BaCuGa3 (I4mm) | PET-OMat-S (machine-learned potential) | bulk elastic modulus: 50 GPa
SrMgIrO6 (P312) | MACE-MPA-0 (machine-learned potential) | elastic tensor component C44: 29.28 GPa | Voigt-Reuss-Hill Poisson ratio ν_VRH: 0.337 | longitudinal wave velocity of the polycrystalline aggregate: 4.737 km s⁻¹ | transverse elastic wave velocity in the polycrystal: 2.352 km s⁻¹ | Θ_D (elastic): 322.2 K
Hf2Zr3C2N3 (I4/mmm), (110) surface, 6.9 Å film | PET-OMat-S (machine-learned potential) | surface energy γ: 1.4 J/m2
Co5Al4Ge (P4/mmm, tetragonal) | r²SCAN | density of electronic states g(E) within roughly 0.4 eV on either side of the Fermi level: 0.338 states/eV per atom | spin polarization near the Fermi level: 32.99 % | largest local spin magnetic moment μ_spin: 0.755 Bohr magnetons
ordered HgS0.6Se0.4 (C2, monoclinic), (100) surface plane, 9.5 Å film | PBEsol | surface energy γ: 0.3 J/m2
La2Pd3CuAl4 (P-4m2, tetragonal), neutral antisite Cu on the Pd sublattice (Cu_Pd) (5-fold site), 30-atom cell, from the pure elements | HSE06 (remark: doubtful: it includes the strain energy of another functional's geometry) | formation energy E_f: 1.5 eV
YNi2GeP (I4mm, tetragonal), neutral Ge vacancy (V_Ge), 25-atom cell, from the pure elements | HSE06 (remark: doubtful: it includes the strain energy of another functional's geometry) | formation energy E_f: 2.5 eV
Ba3ScTi2O9 (P-3m1, trigonal), Bi substituting for Ti (Bi_Ti), 1 in 4 | PET-OMat-S (machine-learned potential) | substitutional energy: 5.7 eV
Mg4RhCu (I422, tetragonal) | PBEsol | bulk elastic modulus: 67 GPa
Fe3Pt2Ni5 (P4/mmm, tetragonal), (110) surface plane, 3.7 Å film | HSE06 | calculated bandgap energy: 0.0 eV
WPd2Ag (P4/mmm, tetragonal), (110) surface plane, 7.9 Å film | MS1 | density of electronic states g(E) within roughly 0.2 eV on either side of the Fermi level: 0.594 states/eV per atom
Ta3Nb4C2N5 (P3m1, trigonal), S substituting for N (S_N) (site 1 of 5), 6.67% S | PBEsol | density of electronic states g(E) within roughly 0.4 eV on either side of the Fermi level: 0.323 states/eV per atom
Pt5PdCu6 (P2/m), (001) surface, 19.5 Å film | EAM (force field) | surface energy γ: 2.4 J/m2
Sr3Pt7Zn2 (C2/m, monoclinic), Ga substituting for Zn (Ga_Zn), 1 in 6 | HSE06 | density of electronic states g(E) within roughly 0.4 eV on either side of the Fermi level: 0.346 states/eV per atom
Cd8SeTe7 (Pmm2) | SevenNet-0 (machine-learned potential) | enthalpy of formation: -0.5 eV/atom
FePt3Ni3 (R3m, rhombohedral), (11-20) surface plane, 6.6 Å film | r²SCAN | mean nearest-neighbour (NN) spacing: 2.452 Å | film thickness t from the outermost nuclear positions: 5.343 Å | smallest interatomic separation: 2.336 Å